First-principles data

monoclinic HfO2, N–C complex (N(O)–C(O)), charge 0, spin 1/2, on the O site with 4 Hf at a mean 2.20 Å and the O site with 3 Hf at a mean 2.08 Å, about C1 symmetry, nucleus: Hf with 5 O at 2.02 to 2.40 Å, 1 N at 2.09 Å and 1 C at 2.17 Å, 2.17 Å from the atom with the most spin
functional: HSE06
remark: this charge is never the stable one; the isotropic part lacks core polarization
isotropic ¹⁷⁷Hf hyperfine coupling a: -11.3 MHz
axial ¹⁷⁷Hf hyperfine coupling b (A∥ = a + 2b): 0.35 MHz

monoclinic Hf1 O4 Zr1 [No. 7], Mg atom occupying a Hf lattice site (Mg(Hf)), polar orthorhombic phase, Hf and Zr in alternate (001) planes, charge -1, spin 1/2, about C1 symmetry, nucleus: Hf with 7 O at 2.03 to 2.26 Å, 2.26 Å from the atom with the most spin
functional: PBEsol on HSE06 geometries
remark: the isotropic part lacks core polarization
isotropic ¹⁷⁷Hf hyperfine coupling a: -13.0 MHz
axial ¹⁷⁷Hf hyperfine coupling b (A∥ = a + 2b): -0.35 MHz

tetragonal Hf1 O4 Si1 [No. 141], vacant Si site (Va(Si)), charge -2, spin 1, about C2 symmetry, nucleus: Hf with 8 O at 2.05 to 2.27 Å, 2.05 Å from the atom with the most spin, mean of 2 alike
functional: r2SCAN on HSE06 geometries
remark: this charge is never the stable one; the isotropic part lacks core polarization
isotropic ¹⁷⁷Hf hyperfine coupling a: -3.94 MHz
axial ¹⁷⁷Hf hyperfine coupling b (A∥ = a + 2b): 1.34 MHz